K2S2O7 (potassium disulfate) (C2/m) / r²SCAN / calculated Kane energy of the transition across the least direct gap: 0.00 eV
AsPSe3 (R3m) / r²SCAN+rVV10 / calculated Kane energy of the transition across the least direct gap: 0.54 eV
HgGaAsS (R3m) / r²SCAN / calculated Kane energy of the transition across the least direct gap: 6.47 eV
dolomite-type CaSn(BO3)2, gap: HSE06, wavelength: 589, thickness: 500 / r²SCAN / calculated Kane energy of the transition across the least direct gap: 2.36 eV
SbSCl (antimony sulfochloride) (P21/m) / r²SCAN+D4 / calculated Kane energy of the transition across the least direct gap: 0.82 eV
Ag3B6O10I (R3m), gap: HSE06, wavelength: 532, thickness: 500 / r²SCAN / calculated Kane energy of the transition across the least direct gap: 1.14 eV
Ca3AsH3 (Pm-3m) / r²SCAN / calculated Kane energy of the transition across the least direct gap: 1.43 eV / calculated height of the onset of absorption above the band gap: 0.50 eV
KGeSiH (P-3m1) / r²SCAN / calculated Kane energy of the transition across the least direct gap: 13.91 eV / calculated height of the onset of absorption above the band gap: 0.01 eV
BaPdS2 (Cmcm) / r²SCAN+rVV10 / calculated Kane energy of the transition across the least direct gap: 0.00 eV
BiSBr (bismuth sulfide bromide) (Pnma) / r²SCAN+rVV10 / calculated Kane energy of the transition across the least direct gap: 0.82 eV / calculated height of the onset of absorption above the band gap: 0.15 eV
Rb2BiH (Pnma) / r²SCAN / calculated Kane energy of the transition across the least direct gap: 1.81 eV / calculated height of the onset of absorption above the band gap: 0.16 eV
GeSe2 (germanium diselenide) (Pna21) / r²SCAN+D4 / calculated Kane energy of the transition across the least direct gap: 0.06 eV / calculated height of the onset of absorption above the band gap: 0.33 eV
beta-indium monoselenide (P63/mmc) / r²SCAN+rVV10 / calculated Kane energy of the transition across the least direct gap: 3.17 eV / calculated height of the onset of absorption above the band gap: 0.20 eV
KY(TeO3)2 (Pnma) / r²SCAN / calculated Kane energy of the transition across the least direct gap: 0.00 eV
Ge23Si4 (Fd-3m), gap: HSE06, wavelength: 589, thickness: 500 / r²SCAN+rVV10 / calculated Kane energy of the transition across the least direct gap: 0.00 eV
monoclinic arsenic tritelluride / r²SCAN / calculated Kane energy of the transition across the least direct gap: 2.74 eV / calculated height of the onset of absorption above the band gap: 0.15 eV